Calculated properties

We ran LAK on tetragonal BaO2(001) [I4/mmm] (16.9 Å thick film) and found that its IP is 4.70 eV. When a 2D sheet of BiSb3SeTe5 is calculated with revPBE (remark: doubtful: it includes the strain energy of another functional's geometry), the enthalpy of mixing from the two-dimensional end members BiSb3Te6 and BiSb3Se6 of the same structure type is 9.707 meV per atom. We ran optB88-vdW on a Pd atom occupying a Ru lattice site in orthorhombic B2Ru (sublattice concentration 1/16) and found that its near-Fermi-level density of states (DOS, window half-width ≈ 0.4 eV) is 0.288 states/eV per atom. We ran HSE06@PBE on a sheet of MgH4ZnO4 and found that its electron affinity χ is 1.16 eV. When a neutral Mg-on-Zn antisite in Mg2ZnO3 [I4/mmm] (under +0.75% of biaxial strain in the (001) plane, 30-atom cell) is calculated with mBJ, the theoretical max. energy gap near EF is 4.626 eV and the theoretical HOMO-LUMO gap is 4.626 eV. We ran HSE06@PBE on BiSb3S6 [Cm] and found that its theoretical bandgap is 1.66 eV. We ran r²SCAN on Al2InSb3(010) [Imm2] (20.2 Å thick film) and found that its IP is 4.93 eV. We ran r²SCAN+D4 on Ga2O3(11-20) [R-3] (7.6 Å thick film) and found that its IP is 7.98 eV. When As3Ga3InSb [Amm2] is calculated with GGA-PBE, the density is 5.174 g/cm^3, the mean nearest-neighbour (NN) spacing is 2.567 Å, the unit-cell parameter a is 4.226 Å, the cell parameter along the b axis is 8.489 Å, the c lattice constant is 12.00 Å and the average distance between Sb and its 4 nearest neighbours is 2.680 Å. We ran PET-OMAD-S (machine-learned potential) on Ta2Mo2CN3 [P3m1] and found that its formation energy is -0.70 eV/atom. We ran HSE on Ga3P2Sb(010) [Imm2] (6.1 Å thick film) and found that its IP is 4.76 eV. We ran LAK on Hf3S3Sb2 [P-62m] and found that its theoretical bandgap is 0.00 eV. We ran GGA-PBE on B substituting for Si (site 3 of 5) in Si5C4Ge [Cm] (1 in 15) and found that its near-Fermi-level density of states (DOS, window half-width ≈ 0.4 eV) is 0.065 states/eV per atom. When a P atom occupying a S lattice site (next to 3 Re) in MoRe3S4Te4 [R3m] (sublattice concentration 1/8) is calculated with r²SCAN, the ΔE_sub is 0.83 eV. We ran GGA-PBE on a Mg atom occupying a Cu lattice site in 3R-CuInO2 (sublattice concentration 1/7) and found that its unit-cell parameter a is 3.368 Å, its c lattice constant is 17.70 Å, its average distance from the dopant site to its 2 nearest neighbors is 1.906 Å and its relative change in volume per atom is 1.553 %. When 2H-AlP(10-10) (13.4 Å thick film) is calculated with GGA-PBEsol, the surface formation energy is 0.87 J/m2. We ran GGA-PBEsol on Al2CuRu [Cmme] and found that its unit-cell parameter a is 5.068 Å, its cell parameter along the b axis is 8.138 Å, its c lattice constant is 5.117 Å, its density is 6.879 g/cm^3, its mean nearest-neighbour (NN) spacing is 2.537 Å and its shortest interatomic contact is 2.534 Å. We ran MACE-MPA-0+D3(BJ) (machine-learned potential) on a 2D sheet of Hf2S10Ti2Zr [C2] (1L) and found that its formation energy is -1.46 eV/atom. When Ge2LaTi(001) [Cmcm] (6.2 Å thick film) is calculated with GGA-PBEsol, the surface formation energy is 1.45 J/m2. We ran HSE06@PBE on a neutral O vacancy in AgAuO [Cmme] (24-atom cell) and found that its theoretical max. energy gap near EF is 1.853 eV and its theoretical HOMO-LUMO gap is 1.853 eV. When FeB-type HfSi(100) [Pnma] (3.4 Å thick film) is calculated with r²SCAN+rVV10, the near-Fermi-level density of states (DOS, window half-width ≈ 0.2 eV) is 0.811 states/eV per atom. We ran r²SCAN+rVV10 on a Bi atom occupying a Se lattice site in 1T-HfSe2 (sublattice concentration 1/18) (remark: doubtful: it includes the strain energy of another functional's geometry) and found that its ΔE_sub is 3.21 eV. When a 2D sheet of NbS2 is calculated with revPBE, the work function Φ is 5.89 eV. When Ti substituting for Ta (site 2 of 2) in ZrTa4C5 [C2/m] (1 in 12) is calculated with r²SCAN, the unit-cell parameter a is 10.56 Å, the cell parameter along the b axis is 3.178 Å, the c lattice constant is 7.801 Å, the average distance from the dopant site to its 6 nearest neighbors is 2.232 Å and the relative change in volume per atom is -0.438 %.